Calculated properties

the reaction Ni(CH2CHCH2)(Cp)* → Ni(CH2CHCH2)* + (Cp)* on Ni/Si-terminated NiSi(111) precovered with 2.6 N(CH3)2 per nm² (1.16 nm² cell) was studied in rev-vdW-DF2 (remark: the barrier may be too high, as the path starts above the reactants' lowest state; the layer rearranges into a higher form than its reference, and a lower one may exist), where its Ni-C bond length in the transition state (breaking bond) equals 2.81 angstrom, its magnitude of the imaginary vibrational wavenumber at the saddle point, slab kept rigid equals 41 cm⁻¹, its net charge on the adsorbate at the saddle point (Bader partitioning) equals -1.04 e and its ΔE_ZPE‡ for the forward reaction equals -0.03 eV.